When an In atom (with a share of the trapped electrons; neighbours O at 2.13, 2.15, 2.17 and 2.22 Å; nearest metal Ga at 2.74 Å; 5.53 Å from the defect) at interstitial H (charge -1; as a hydroxyl; nearest metals Ga at 2.5 Å, Ga at 2.7 Å, In at 2.7 Å, Zn at 2.7 Å and Ga at 2.8 Å) in amorphous InGaZnO4 is calculated with LAK ΔSCF on r2SCAN geometries (remark: not checked against measurements; a learned potential made the glass; it may ionize in a larger cell; metals trap two of the electrons, and in HSE06 such forms are almost never as stable as charge +1; includes a lasting rearrangement of the glass; without the cell's charged background, about 0.2 eV higher per unit of positive charge), the ΔE_B(In 3d) with respect to the pristine-film In average is -0.55 eV.